{"formula": "K2Mn3S4", "sg": "P2/c", "xc": "DFT-r2SCAN", "K 3p orbital occupancy per atom": 6.0, "VBM-referenced center of mass of the occupied K 3p partial DOS [eV]": -14.02, "Mn 3d orbital occupancy per atom": 5.4, "VBM-referenced center of mass of the occupied Mn 3d partial DOS [eV]": -2.52, "S 3p orbital occupancy per atom": 5.1, "VBM-referenced center of mass of the occupied S 3p partial DOS [eV]": -2.83}